Simulation summary

formula, system, theory, remark, thermodynamic threshold (T = 0 K) [eV]
gas-phase ion-pair formation e⁻ + GeH2(iPr) → GeH(iPr)⁺ + H⁻ + e⁻, -, r2SCAN-D4//ωB97X-D3(BJ), not checked against measurements, 9.65
electron ionization of gaseous W(CO)3(N2) with neutral loss of W(CO)2(N2) to leave CO⁺ and 2 free electrons, -, r2SCAN-D4//ωB97X-D3(BJ), not checked against measurements, 16.50
the gas-phase dissociative electron attachment e⁻ + InMe(O2CH) → InMe + O2CH⁻, -, PBE0-D3(BJ)//ωB97X-D3(BJ), not checked against measurements, -0.44
"e + BHBr2 → Br + BHBr+ + 2e (dissociative ionization, gas phase)", -, CCSD(T)//ωB97X-D3(BJ), not checked against measurements, 11.79
the gas-phase ion-pair formation e⁻ + SnMeCl → SnMe⁺ + Cl⁻ + e⁻, -, B2GP-PLYP-D3(BJ)//ωB97X-D3(BJ), not checked against measurements, 7.19
the gas-phase dissociative electron attachment e⁻ + Nb(NtBu)F → NbF⁻ + NtBu, -, PBE0-D3(BJ)//ωB97X-D3(BJ), not checked against measurements; a ground state's spin is unsure, 4.47
gas-phase negative ion formation via e⁻ + C2F3 → C2F2 + F⁻, parent molecule: trifluorovinyl radical, PBE0-D3(BJ)//ωB97X-D3(BJ), not checked against measurements, 0.11
the gas-phase dissociative ionization e⁻ + SnCl(OH)2 → Sn(OH)2⁺ + Cl + 2 e⁻, -, PBE0-D3(BJ)//ωB97X-D3(BJ), not checked against measurements, 11.25
the gas-phase ion-pair formation e⁻ + NiF(dmamp) → Ni(dmamp)⁺ + F⁻ + e⁻, dmamp: 1-dimethylamino-2-methyl-2-propoxo, PBE0-D3(BJ)//ωB97X-D3(BJ), not checked against measurements, 8.26
the gas-phase dissociative electron attachment e⁻ + Si(SiMe3)Cl3 → SiCl3⁻ + SiMe3, -, B2GP-PLYP-D3(BJ)//ωB97X-D3(BJ), not checked against measurements, 0.73
the gas-phase dissociative electron attachment e⁻ + SiCl3(SH) → SiCl3 + SH⁻, -, B2GP-PLYP-D3(BJ)//ωB97X-D3(BJ), not checked against measurements, 1.57
gas-phase ion-pair formation e⁻ + dmp → CH2NMe2⁻ + C2H4⁺ + e⁻, parent molecule: 3-dimethylaminopropyl radical, CCSD(T)//ωB97X-D3(BJ), not checked against measurements, 11.29
Br atom elimination from WOBr4 upon gas-phase electron capture to leave the WOBr3⁻ anion, -, ωB97M-V//ωB97X-D3(BJ), "not checked against measurements; unsure, as CCSD(T) disagrees", -0.84
gas-phase dissociative ionization e⁻ + InMe3(C2H4) → InMe2(C2H4)⁺ + CH3 + 2 e⁻, -, B2GP-PLYP-D3(BJ)//ωB97X-D3(BJ), not checked against measurements, 8.05
gas-phase ion-pair process e⁻ + Si(SiH3)F → SiF⁺ + SiH3⁻ + e⁻, -, CCSD(T)//ωB97X-D3(BJ), not checked against measurements, 8.37
SnH3 + Cl⁺ + 2e⁻ channel in the electron ionization of gas-phase SnH3Cl, -, r2SCAN-D4//ωB97X-D3(BJ), not checked against measurements, 16.94
the gas-phase dissociative electron attachment e⁻ + GaO2 → GaO + O⁻, -, B2GP-PLYP-D3(BJ)//ωB97X-D3(BJ), not checked against measurements, 1.80
the gas-phase dissociative electron attachment e⁻ + Mo(EtCp) → Mo + EtCp⁻, -, B2GP-PLYP-D3(BJ)//ωB97X-D3(BJ), not checked against measurements, 0.68
F atom elimination from WF(NH2) upon gas-phase electron capture to leave the W(NH2)⁻ anion, -, PBE0-D3(BJ)//ωB97X-D3(BJ), not checked against measurements; a ground state's spin is unsure, 5.36
gas-phase negative ion formation via e⁻ + C2F3Br → CFBrCF + F⁻, parent molecule: bromotrifluoroethylene, B2GP-PLYP-D3(BJ)//ωB97X-D3(BJ), not checked against measurements, 1.99
electron ionization of gaseous HNO3 with neutral loss of NO2 to leave OH⁺ and 2 free electrons, parent molecule: nitric acid, r2SCAN-D4//ωB97X-D3(BJ), -, 15.02
gas-phase ion-pair formation e⁻ + GeMe3(dmae) → GeMe3⁻ + dmae⁺ (rearranged) + e⁻, dmae: 2-dimethylaminoethoxo, ωB97M-V//ωB97X-D3(BJ), not checked against measurements, 7.64
gas-phase ion-pair formation e⁻ + AsCl2(NEtMe) → AsCl2⁻ + NEtMe⁺ (rearranged) + e⁻, -, PBE0-D3(BJ)//ωB97X-D3(BJ), not checked against measurements; a ground state's spin is unsure, 6.06
the gas-phase dissociative ionization e⁻ + Hf(MeCp)(NMe2) → Hf(MeCp)⁺ + NMe2 + 2 e⁻, -, PBE0-D3(BJ)//ωB97X-D3(BJ), not checked against measurements; a ground state's spin is unsure, 9.56
the gas-phase dissociative electron attachment e⁻ + Co(CO)(NO) → Co(CO)⁻ + NO, -, CCSD(T)//ωB97X-D3(BJ), not checked against measurements; some of this molecule's thresholds have a large triples correction, 1.10
the gas-phase dissociative ionization e⁻ + MePO3H2 → CH3P(O)OH⁺ + OH + 2 e⁻, parent molecule: methylphosphonic acid, r2SCAN-D4//ωB97X-D3(BJ), not checked against measurements, 12.47
gas-phase dissociative ionization e⁻ + GaMe(NMe3) → Ga(NMe3) + CH3⁺ + 2 e⁻, -, PBE0-D3(BJ)//ωB97X-D3(BJ), not checked against measurements, 12.53
gas-phase negative ion formation via e⁻ + SBr2 → SBr + Br⁻, -, r2SCAN-D4//ωB97X-D3(BJ), not checked against measurements, -1.23
gas-phase dissociative electron attachment e⁻ + 1-C6H12 → CH3CH2CHCH2CHCH2⁻ + H, parent molecule: 1-hexene, CCSD(T)//ωB97X-D3(BJ), not checked against measurements, 4.03
gas-phase dissociative electron attachment e⁻ + Cu(acac)(NH3) → Cu(NH3) + acac⁻, acac: acetylacetonato, B2GP-PLYP-D3(BJ)//ωB97X-D3(BJ), not checked against measurements, 1.43
the gas-phase dissociative ionization e⁻ + GeCl2(OiPr) → GeCl(OiPr)⁺ + Cl + 2 e⁻, -, B2GP-PLYP-D3(BJ)//ωB97X-D3(BJ), not checked against measurements, 11.17
gas-phase dissociative electron attachment e⁻ + Si(OMe)3 → Si(OMe)2 + OCH3⁻, -, PBE0-D3(BJ)//ωB97X-D3(BJ), not checked against measurements, 1.39